{"formula": "a-InGaZnO (In:Ga:Zn = 1:3:2)", "case": "O atom (bonded to 1 Ga and 2 Zn at 1.82 to 1.97 Å), melt-quench model no. 7, without defects", "xc": "HSE06 on r2SCAN geometries", "remark": "such values missed their lab check; a learned potential made the glass", "quadrupole coupling C_Q of ¹⁷O [MHz]": 4.82}
{"formula": "scission of surface-bound CH2CC into surface-bound CH2 and C2 on Mo(111)", "xc": "harmonic transition-state theory on r2SCAN+rVV10//rev-vdW-DF2", "remark": "the same calculation in rev-vdW-DF2 missed its lab check on barriers", "log10 of the forward rate constant in s⁻¹ (200 °C)": 5.2, "log10 of the forward rate constant in s⁻¹ (300 °C)": 6.6, "log10 of the forward rate constant in s⁻¹ (400 °C)": 7.5, "log10 of the backward rate constant in s⁻¹ (300 °C, per site at unit coverages)": 4.4}
{"formula": "Cu2O(100) with 5.6 bridging OH per nm² (a model of copper's native oxide), carrying the product of O-H* + Ru(PhEt)(Et-chd) → O-Ru(PhEt)(Et-chd·H)*", "case": "reaction Ru(PhEt)(Et-chd·H)* + H2 → RuH(PhEt)* + Et-chd·H2, in-plane cell area 1.43 nm²", "xc": "r2SCAN+rVV10", "remark": "not checked against measurements; a lower path may exist; a spin crossing wasn't calculated; an unconfirmed saddle; its electronic state is in doubt; the path was followed in a higher electronic state; the saddle may be that of another motion", "activation barrier (from the adsorbed state) [eV]": 0.89, "transition-state energy (relative to the separated reactants) [eV]": 0.78}
{"formula": "YAl3N4", "sg": "Cm, no. 8", "case": "W(Al) center, ordered alloy, Wyckoff position 2a, coordinated by 4 N at an average distance of 1.96 Å", "xc": "r2SCAN meta-GGA", "remark": "this charge state isn't settled", "Bader charge of the W atom (defect charge +1) [e]": 1.78}
{"formula": "the (10-15)[1-210] symmetric tilt grain boundary in hcp Re", "xc": "r2SCAN meta-GGA", "remark": "not checked against measurements; may depend on the cell's size", "work of separation to the crystal's plain, relaxed faces [J/m²]": 5.17}
{"formula": "regular germanium-germanium bond near the interface of GeO2 on Ge(001)", "case": "1.1 Å into the Ge from interface 1, total charge 0, reaction: Ge-Ge + H2 → Ge-H + H-Ge", "xc": "HSE06 hybrid DFT", "remark": "one path at one site in one model; the reactants have a lower arrangement; not checked against measurements", "forward barrier [eV]": 2.23, "reaction energy (final less initial state) [eV]": 0.60}
{"formula": "zirconium dioxide (ZrO2)", "sg": "Pca21, no. 29", "case": "Cu(i) center", "xc": "DD-RSH-CAM", "remark": "a lower state may be missing; the carriers may be the host's own; less sure for a partly filled d or f shell; this method missed its lab check", "transition level above valence band (+3/+2) [eV]": 0.33, "transition level below conduction band (+3/+2) [eV]": 6.14, "transition level above valence band (+2/+1) [eV]": 3.60, "transition level below conduction band (+2/+1) [eV]": 2.87, "transition level above valence band (+1/-1) [eV]": 5.28, "transition level below conduction band (+1/-1) [eV]": 1.19}
{"formula": "free-standing fluorite (Fm-3m) CeO2(100) slab with 6 cation layers", "case": "4 H2O adsorbed on each surface per 29 Å² cell", "xc": "r2SCAN+rVV10", "remark": "not checked against measurements", "surface stress along the cell's 5.43 Å edge (positive if tensile) [N/m]": -0.78, "surface stress perpendicular to the cell's 5.43 Å edge (positive if tensile) [N/m]": -0.78, "magnitude of the shear surface stress along the cell's 5.43 Å edge [N/m]": 0.13}
{"formula": "perovskite SrTiO3 with 1 Al for Ti and 1 interstitial H in 4 formula units", "case": "lowest arrangement found, stress-free, space group P1, pseudocubic axes a ≤ b ≤ c", "xc": "r2SCAN+rVV10", "remark": "not checked against measurements", "lattice constant a [Å]": 3.851, "lattice constant b [Å]": 3.902, "lattice constant c [Å]": 3.913, "volume per formula unit [Å³]": 58.78, "mean bond angle at the anions that join octahedra [degrees]": 171.7, "largest deviation of a cell angle from 90° [degrees]": 0.7}
{"formula": "4H-SiC", "sg": "P63mc", "case": "interstitial F next to interstitial F, 4H polytype, charge -1, spin 1/2, about Cs symmetry", "xc": "HSE06 hybrid DFT", "remark": "this charge is never the stable one", "net spin on all the C atoms [electrons]": 0.84, "net spin on all the F atoms [electrons]": 0.09, "net spin on all the Si atoms [electrons]": 0.07}
{"formula": "an O vacancy with added S near the interface of amorphous HfO2 on amorphous In3GaZn2O8", "case": "0.5 Å into the amorphous In3GaZn2O8 from interface 1", "xc": "HSE06 hybrid DFT", "remark": "one site in one model; this method missed its lab check", "isotropic S-33 hyperfine coupling of the atom with the most spin (charge state +1) [MHz]": 56.6}
{"formula": "scandium trialuminide (Al3Sc)", "sg": "Pm-3m, no. 221", "case": "bound F–vacancy pair, with the vacancy on the Sc site,, F coordination: 3 Al, incl. E_f(V_Sc) vs. elemental Sc, F source: HF, H2 released", "xc": "r2SCAN+rVV10 on rescaled r2SCAN geometries", "remark": "not checked against measurements", "solution energy (without zero-point energy) [eV]": 2.28, "solution energy (with zero-point energy from r2SCAN) [eV]": 2.21}
{"formula": "reaction Cu(dmap)* + H* → Cu* + Hdmap* on Cu(111)", "case": "Hdmap: 1-dimethylamino-2-propanol, dmap: 1-dimethylamino-2-propoxide", "xc": "r2SCAN+rVV10//rev-vdW-DF2", "remark": "this method puts whole depositions too far uphill", "reaction energy (each species adsorbed separately) [eV]": 0.93}
{"formula": "Ta(CH3NCH2)(N(CH3)2)4 adsorbed on Al-terminated Al3Ta(110)", "xc": "optB88-vdW//rev-vdW-DF2", "remark": "the same calculation in rev-vdW-DF2 missed its lab check", "formation energy (against Ta(s), CH4(g), NH3(g) and H2(g)) [eV]": 6.94}
{"formula": "O-site N in amorphous In-Ga mixed oxide ([In]:[Ga] = 3:1)", "case": "E_F = E_C, with ½N2 and ½O2 as reference states", "xc": "r2SCAN meta-GGA", "remark": "a learned potential made the glass; not checked against measurements, and a related check on crystals missed", "standard deviation over sites of the formation energy (charge +1) [eV]": 0.37, "standard deviation over sites of the formation energy (charge -1) [eV]": 0.32}
{"formula": "Li5Ni3N3", "sg": "P-62m", "xc": "r2SCAN meta-GGA", "lattice constant a [Å]": 6.475, "lattice constant c [Å]": 3.4421}
{"formula": "gaseous BiH2(SH)", "xc": "PBE0-D3(BJ)", "dipole moment [D]": 2.44, "HOMO energy [eV]": -7.11, "computed HOMO-LUMO gap [eV]": 5.64, "zero-point energy [kJ/mol]": 56.2, "standard entropy at 298 K [J/(mol K)]": 304, "harmonic wavenumber of the strongest infrared band [cm-1]": 1824}
{"formula": "gallium arsenide (GaAs)", "case": "Mg(Ga) center, charge -1, atom: As with 3 Ga at 2.42 Å and 1 Mg at 2.54 Å, 2.5 Å from the defect", "xc": "PBEsol ΔSCF on r2SCAN geometries", "remark": "such values missed their lab check; one k-point can split like atoms by about 0.3 eV", "core-level As 3d binding-energy shift (relative to the perfect crystal) [eV]": -0.61}
{"formula": "MeSO3H adsorbed on bare TiN(100)", "case": "molecularly adsorbed at 0.86 per nm²", "xc": "r2SCAN+rVV10", "remark": "this method missed its lab check; at best metastable, as a reacted form is lower in r2SCAN+rVV10", "adsorption energy (negative if bound) [eV]": -0.97}
{"formula": "AlSb", "sg": "F-43m", "case": "As on Sb's site, neutral, 1e20 defects/cm³", "xc": "r2SCAN + T-matrix and Boltzmann transport", "remark": "this method missed its lab check", "lattice thermal conductivity at 300 K (free paths limited by boundaries to 20 nm) [W/(m K)]": 5.24, "lattice thermal conductivity at 300 K (free paths limited by boundaries to 100 nm) [W/(m K)]": 12.2, "lattice thermal conductivity at 300 K (free paths limited by boundaries to 1000 nm) [W/(m K)]": 24.8}
{"formula": "(0001) LaF3", "case": "ligand transfer F* + SiBr4 → Br* + SiFBr3, which hands Br to a top La atom (originally bonded to 9 F), 1.33 nm² slab cell", "xc": "HSE06-D3(BJ)//r2SCAN+rVV10", "remark": "not checked against measurements", "adsorption energy before reaction (negative if bound) [eV]": -0.86, "reaction energy (from the separated reactants to the separated products) [eV]": -0.83, "reaction energy (from the separated reactants to the adsorbed products, before desorption) [eV]": -1.63, "desorption energy of the gaseous product [eV]": 0.81}
{"formula": "gas-phase reaction NbI5 → NbI4 + I", "xc": "a collision-limit estimate on ωB97M-V//PBE0-D3(BJ) with Lindemann falloff", "remark": "not checked against measurements; unsure, as CCSD(T) disagrees", "log10 of an upper bound on the rate constant in s⁻¹ (300 °C, in 100 Pa of N2)": 4.9}
{"formula": "bare Ru(0001)", "case": "reaction HfCl4 → HfCl3* + Cl* at a full inhibitor layer of 2,2,6,6-tetramethyl-3,5-heptanedione (enol) (bound by Hthd → C11H19O2* + ½ H2; 1.9 per nm²), 1.57 nm² cell, gas at 10 Pa", "xc": "transition-state theory on rev-vdW-DF2//r2SCAN+rVV10", "remark": "not checked against measurements; a higher saddle may lie on the way; other bonds change too; the inhibitors move aside, over an unknown barrier; with estimated vibrations", "log10 of the net rate per site in s⁻¹, ignoring competing reactions (150 °C)": 4.2, "log10 of the net rate per site in s⁻¹, ignoring competing reactions (250 °C)": 4.1, "log10 of the net rate per site in s⁻¹, ignoring competing reactions (350 °C)": 4.1}
{"formula": "the reaction C2H4* → 2 CH2* on Al-terminated θ-CuAl2(001)", "xc": "RPBE//rev-vdW-DF2", "remark": "the surface itself rearranges", "activation barrier from the adsorbed reactant [eV]": 1.80, "energy of the transition state relative to the gas-phase reactant [eV]": 1.12}
{"formula": "cobalt monosilicide (CoSi)", "sg": "P213, no. 198", "case": "Pd(Co) center", "xc": "RPBE", "remark": "not checked against measurements", "formation energy relative to that of Pd's most stable site (extreme Co-rich limit, where a native defect costs no energy) [eV]": 0.47, "formation energy relative to that of Pd's most stable site (extreme Si-rich limit, where a native defect costs no energy) [eV]": 0.00, "formation energy relative to that of Pd's most stable site (chemical potentials midway between their two extremes) [eV]": 0.00}
{"formula": "indium phosphide (InP)", "sg": "F-43m, no. 216", "case": "C substituting for P at an intrinsic stacking fault (ISF) on (111), charge state -1", "xc": "HSE06 on r2SCAN geometries (VASP)", "remark": "not checked against measurements; uncertain by about 0.005 eV from the potential step across the fault", "segregation energy (on the site nearest the fault plane, negative if bound, from the side of the polar fault on which the guest's energy is lower) [eV]": 0.029, "segregation energy (on the lowest site near the fault, negative if bound, from the side of the polar fault on which the guest's energy is lower) [eV]": 0.006}
{"formula": "gas-phase dissociation SiMe3F⁺ → SiMe2F + CH3⁺", "xc": "ωB97M-V//ωB97X-D3(BJ)", "remark": "not checked against measurements", "dissociation energy at 0 K [eV]": 4.03}
{"formula": "(2×1)-reconstructed Si(100) surface with each dimer atom capped by one H", "case": "Cl atom (in Cl5Si2; bonded to Si; one of 5 alike) of the adsorbed product of the step Si-H* + Si2Cl6 → Si-Si(SiCl3)Cl2* + HCl (SiCl3 = trichlorosilyl), adsorbate coverage of 0.85 per nm²", "xc": "r2SCAN on r2SCAN+rVV10 geometries", "remark": "the product may have lower forms", "Bader charge of Cl (ground state) [e]": -0.73, "Bader charge of Cl (with the core hole, counting its charge) [e]": 0.02, "adsorbate's gain of Bader electrons with the core hole (which overstates the charge transfer)": 0.37, "range of the initial-state Cl 2p3/2 shifts over the like atoms (highest less lowest) [eV]": 0.11}
{"formula": "InGaZnO4 (amorphous, low density, 4.75 g/cm³)", "case": "O atom (bonded to 1 Ga and 2 Zn; 3.45 Å from the defect) at interstitial H (charge +1; as a hydroxyl; nearest metals Zn at 2.4 Å, Zn at 2.4 Å, Ga at 2.7 Å, In at 2.9 Å and Zn at 3.4 Å)", "xc": "HSE06 on r2SCAN geometries", "remark": "such values missed their lab check; a learned potential made the glass", "quadrupole coupling C_Q of ¹⁷O [MHz]": 4.93}
{"formula": "β-Ga2O3 (C2/m) containing Ge_Ga defects at 9.5×10²⁰ cm⁻³ (2.5% of all Ga sites)", "case": "neutral dopant in a periodic supercell, site coordinated by 4 O, undoped r2SCAN lattice parameters, C_s site symmetry, without SOC", "xc": "HSE06 on r2SCAN geometries", "remark": "not checked against measurements; another form is close in energy, and other methods may prefer it", "shift of the valence band edge on doping (aligned at the host's cores) [eV]": -0.031, "spectral weight kept by the valence band edge [%]": 97, "share of the valence band edge on Ge [%]": 0.0, "shift of the conduction band edge on doping (aligned at the host's cores) [eV]": -0.199, "spectral weight kept by the conduction band edge [%]": 99, "share of the conduction band edge on Ge [%]": 2.4}
{"formula": "pair of neutral V and Nb atoms in vacuum", "case": "lowest electronic state found, head-on collision, vs. center-of-mass energy", "xc": "scalar-relativistic PBE0", "remark": "not checked against measurements", "distance of closest approach (at 1000 eV) [Å]": 0.580, "distance of closest approach (at 3000 eV) [Å]": 0.4003}
{"formula": "a-InGaZnO (In:Ga:Zn = 1:2:1)", "case": "In atom (with a share of the trapped electrons; neighbours O at 2.12, 2.12, 2.17 and 2.31 Å; nearest metal Ga at 2.56 Å; 1.72 Å from the defect) at an O vacancy (charge 0; the missing O was bonded to 1 In, 2 Ga and 1 Zn; nearest metals Ga at 1.6 Å, In at 1.7 Å, Ga at 2.1 Å, Zn at 2.5 Å and Zn at 3.6 Å)", "xc": "r2SCAN ΔSCF", "remark": "not checked against measurements; a learned potential made the glass", "core-level In 3d binding-energy shift (relative to its element's mean in the defect-free film) [eV]": -0.73}